First-principles data

## bismuth chromium tantalum oxide BiCr2TaO8 [Cmmm, #65]
r2SCAN+U results
abs(CQ) for Cr: 7.25 MHz
max. NQR freq. (Cr): 3.69 MHz
Ta-site Vzz: 13.9 ×10²¹ V/m²
asymmetry parameter of the electric field gradient at Ta: 0.79
abs(CQ) for Ta: 1062 MHz
max. NQR freq. (Ta): 212 MHz

## CaRu(PO4)2 [C2/m]
r2SCAN results
abs(CQ) for Ru: 190 MHz
max. NQR freq. (Ru): 52.1 MHz
P-site Vzz: -3.12 ×10²¹ V/m²
asymmetry parameter of the electric field gradient at P: 0.25

## VIr2Pd intermetallic [Ama2, #40]
r2SCAN results
abs(CQ) for Pd: 36.0 MHz
max. NQR freq. (Pd): 10.6 MHz

## zinc gallium telluride ZnGa2Te4 [P-42m, #111]
r2SCAN+rVV10 results
abs(CQ) for Ga: 1.32 MHz
max. NQR freq. (Ga): 0.663 MHz
Te-site Vzz: -31.0 ×10²¹ V/m²
asymmetry parameter of the electric field gradient at Te: 0.52

## BaSrZn2Bi4 [I4mm]
r2SCAN+rVV10 results
abs(CQ) for Sr: 6.44 MHz
max. NQR freq. (Sr): 1.07 MHz
Zn-site Vzz: -1.39 ×10²¹ V/m²
asymmetry parameter of the electric field gradient at Zn: 0.07
abs(CQ) for Zn: 4.10 MHz
max. NQR freq. (Zn): 1.23 MHz

## ordered Cs0.5Li0.5GaH4 [R-3, #148]
r2SCAN results
abs(CQ) for Li: 0.0099 MHz
max. NQR freq. (Li): 0.0049 MHz
Ga-site Vzz: 1.25 ×10²¹ V/m²
asymmetry parameter of the electric field gradient at Ga: 0.00
abs(CQ) for Ga: 5.18 MHz
max. NQR freq. (Ga): 2.59 MHz

## VRu4Ga3 intermetallic [I4/mmm, #139]
r2SCAN results
abs(CQ) for Ru: 7.42 MHz
max. NQR freq. (Ru): 2.18 MHz

## SrPt4ZnSb [R-3]
r2SCAN results
abs(CQ) for Sb: 429 MHz
max. NQR freq. (Sb): 129 MHz